{"compound": "adlayer of ZrCp on Si-terminated ZrSi2(021) (axes c < a < b)", "system": "0.92 nm² cell", "method": "optB88-vdW//rev-vdW-DF2", "remark": "not checked against measurements", "E_f per adsorbate at 1.1 nm⁻² (average, referenced to Zr(s), CH4(g) and H2(g)) [eV]": 2.73, "E_f per adsorbate at 2.2 nm⁻² (average, referenced to Zr(s), CH4(g) and H2(g)) [eV]": 2.92, "E_f per adsorbate at 3.3 nm⁻² (average, referenced to Zr(s), CH4(g) and H2(g)) [eV]": 3.19, "E_f per adsorbate at 4.4 nm⁻² (average, referenced to Zr(s), CH4(g) and H2(g)) [eV]": 3.56}